compound  space group  method  remark  result
ordered YZrZn1.5Cd0.5  I4mm, No. 107  DFT (r2SCAN)  -  density of states within about 0.4 eV of the Fermi level 0.724 states/eV per atom; highest zone-centre vibration of the computed cell 201.5 cm⁻¹; energy of mixing from YZrZn2 and YZrCd2 in the P4/mmm structure 16.28 meV/atom
C2La5SiSnY  Immm, No. 71  hybrid DFT (HSE06)  -  density of states within about 0.4 eV of the Fermi level 0.405 states/eV per atom; shear modulus (Hill average) 49.00 GPa; Young's modulus (Hill average) 119.4 GPa; highest zone-centre vibration of the computed cell 440.1 cm⁻¹; Poisson's ratio (Hill average) 0.218; longitudinal speed of sound in a polycrystal 4.800 km/s
AlPdPt2  P4/mbm, No. 127  mBEEF  -  density of states within about 0.4 eV of the Fermi level 0.580 states/eV per atom
CuNiSn4  P4/mmm, No. 123  hybrid DFT (HSE06)  -  density of states within about 0.4 eV of the Fermi level 0.340 states/eV per atom
CaO3Ta  P4/mbm, No. 127  N12  -  density of states within about 0.4 eV of the Fermi level 0.264 states/eV per atom; shear modulus (Hill average) 80.90 GPa; Young's modulus (Hill average) 211.3 GPa; elastic constant C11 242.0 GPa; elastic constant C12 137.6 GPa; elastic constant C13 116.3 GPa
Sc2O  Fddd  DFT (r2SCAN)  -  density of states within about 0.4 eV of the Fermi level 0.610 states/eV per atom
Ag4AuIn  Pm, No. 6  AM05  -  density of states within about 0.4 eV of the Fermi level 0.276 states/eV per atom
Pt4Mg3In5  P-43m  hybrid DFT (HSE06)  doubtful  density of states within about 0.4 eV of the Fermi level 0.379 states/eV per atom; energy of mixing from PtIn2 and PtMg2 in the Fm-3m structure -24.41 meV/atom